Computed values

r2SCAN gives an O atom (bonded to 1 In, 2 Ga and 1 Zn; 2.84 Å from the defect) at an O vacancy (charge +2; the missing O was bonded to 3 In; nearest metals In at 2.3 Å, In at 2.6 Å, In at 2.7 Å, Ga at 2.8 Å and Ga at 3.1 Å) in InGaZnO4 (amorphous, quench rate = 3 K/ps) (remark: such values missed their lab check; a learned potential made the glass) a ¹⁷O quadrupole coupling C_Q (eQV_zz/h) of -1.57 MHz and an electric field gradient asymmetry parameter of 0.23.